orthorhombic PtPd4Sc [#65] / DFT (r2SCAN) / real permittivity ε′ at 633 nm -1.1 / ε_2 at 633 nm 20
orthorhombic Al3Ga8Y3 [#71] / DFT (r2SCAN) / real permittivity ε′ at 633 nm -10 / ε_2 at 633 nm 31
hexagonal Hf4C3S [#194] / DFT (r2SCAN) / real permittivity ε′ at 633 nm -4.2 / ε_2 at 633 nm 13
CaLa2Bi3 [Immm] / r2SCAN+rVV10 / real permittivity ε′ at 633 nm 5.1 / ε_2 at 633 nm 7.5
cubic In3Pt2Ca [#224] / DFT (r2SCAN) / real permittivity ε′ at 633 nm -13 / ε_2 at 633 nm 11
Mg3Ag [Pmmn] / DFT (r2SCAN) / real permittivity ε′ at 633 nm -28 / ε_2 at 633 nm 22
tetragonal Al5Mn2Zr [#139] / DFT (r2SCAN) / real permittivity ε′ at 633 nm 3.8 / ε_2 at 633 nm 25
tetragonal Zn5Au4Ni [#123] / DFT (r2SCAN) / real permittivity ε′ at 633 nm -11 / ε_2 at 633 nm 11
ε-niobium mononitride / DFT (r2SCAN) / real permittivity ε′ at 633 nm 25 / ε_2 at 633 nm 15
tetragonal In4PdMg5 [#123] / DFT (r2SCAN) / real permittivity ε′ at 633 nm -25 / ε_2 at 633 nm 17
Sr2Pt6Ge3 [P-62m] / DFT (r2SCAN) / real permittivity ε′ at 633 nm 2.5 / ε_2 at 633 nm 18
cubic WSi [#198] / DFT (r2SCAN) / real permittivity ε′ at 633 nm 3.2 / ε_2 at 633 nm 10
V3CrFe2 [P4/mmm] / DFT (r2SCAN) / real permittivity ε′ at 633 nm 8.5 / ε_2 at 633 nm 24
orthorhombic AlPd2Y6 [#71] / DFT (r2SCAN) / real permittivity ε′ at 633 nm -3.3 / ε_2 at 633 nm 16
monoclinic RhCo3Se8 [#12] / r2SCAN+rVV10 / real permittivity ε′ at 633 nm 3.1 / ε_2 at 633 nm 17
cubic ZnKCs2F6 [#225] / DFT (r2SCAN) / real permittivity ε′ at 633 nm 2.7 / ε_2 at 633 nm 0.01
orthorhombic GaNiMg14 [#38] / DFT (r2SCAN) / real permittivity ε′ at 633 nm -32 / ε_2 at 633 nm 19
tetragonal Rh2CaSi2 [#139] / DFT (r2SCAN) / real permittivity ε′ at 633 nm -1.0 / ε_2 at 633 nm 16
cubic NiCoTiGe [#216] / DFT (r2SCAN) / real permittivity ε′ at 633 nm 8.4 / ε_2 at 633 nm 12
orthorhombic RuLa3Ca [#47] / DFT (r2SCAN) / real permittivity ε′ at 633 nm -1.9 / ε_2 at 633 nm 16
monoclinic InZn2Y8 [#12] / DFT (r2SCAN) / real permittivity ε′ at 633 nm -1.7 / ε_2 at 633 nm 20
Ba2AuSn [P21/m] / DFT (r2SCAN) / real permittivity ε′ at 633 nm 1.7 / ε_2 at 633 nm 10
orthorhombic Pt2Sr2Sb [#71] / r2SCAN+rVV10 / real permittivity ε′ at 633 nm 3.6 / ε_2 at 633 nm 17
Zr4Ru2Rh [R-3m] / DFT (r2SCAN) / real permittivity ε′ at 633 nm 0.88 / ε_2 at 633 nm 20